Simulation summary

Formula; Symmetry; Case; Functional; Remark; net magnetization [Bohr magnetons per atom]
CoPt5 intermetallic; -; (110) thin film, parent-cubic {100} orientation, with a thickness of about 8 Å; DFT-PBEsol; -; 0.49
Zr5MnSb2; I4/mcm; (100) surface, 11.0 Å film; hybrid DFT (HSE06); -; 0.15
lanthanum manganese gallium germanide (La3MnGa3Ge2); P-62m; (10-10) facet, 18.7 Å thick film; hybrid DFT (HSE06); not the ground state; 0.43
chromium manganese telluride (CrMn3Te8); R-3m; freestanding sheet, 2 monolayers; hybrid DFT (HSE06); -; 0.97
platinum nickel phosphide (Pt6Ni5P); Immm; (010) facet, 10.4 Å thick film; r2SCAN+rVV10; -; 0.48
uranium rhodium germanide (URh2Ge2); P4/nmm; -; r2SCAN+SOC; not the ground state; 0.49
Mo1 Nb1 S8 Ta1 Zr1; Pmm2; -; r2SCAN+D3(BJ); doubtful: two programs disagree under rVV10; 0.08
ZrMn6AlIn5 intermetallic; P-6m2; -; DFT-PBEsol; -; 1.02
FeCo3Ni2; P3m1; (11-20) surface, 7.4 Å film; DFT (r2SCAN); -; 1.68
CrPd4 intermetallic; I4/m; -; DFT-PBEsol; not the ground state; 0.61
Br1 Cr1 Se1; Pmmn; -; TASK; -; 1.00
WCo8 intermetallic; I4/mmm; -; hybrid DFT (HSE06); -; 1.67